r2SCAN meta-GGA gives PbSnWO6 in P-31c an atomic volume of 14.6 Å³/atom.